DFT results

Q: What does r²SCAN give for tetragonal U$_2$Ru$_2$Sn (space group P4/mbm) (NSP calculation)?
A: The enthalpy of formation is -0.29 eV atom⁻¹.

Task: estimate the r²SCAN result for orthorhombic Ni$_4$SiB (space group Pnma).
Answer: enthalpy of formation -0.39 eV atom⁻¹

Task: estimate the r²SCAN result for rock-salt ZrB (space group Fm-3m).
Answer: enthalpy of formation -0.44 eV atom⁻¹

Q: What does r²SCAN give for AcGaN (space group P4/nmm)?
A: The enthalpy of formation is -0.90 eV atom⁻¹.

Q: What does r²SCAN give for tetragonal MgTaPt$_6$ (space group P4/mmm)?
A: The enthalpy of formation is -0.77 eV atom⁻¹.

Task: estimate the r²SCAN+D4 result for triclinic Sb$_3$SeS$_3$ (space group P$\bar{1}$).
Answer: enthalpy of formation -0.20 eV atom⁻¹

Q: What does r²SCAN+rVV10 give for ZnWN2 (space group P63mc)?
A: The enthalpy of formation is -0.50 eV atom⁻¹.

Q: What does r²SCAN+U give for Mg7Ni16GaO32 (space group I-42m)?
A: The enthalpy of formation is -1.55 eV atom⁻¹.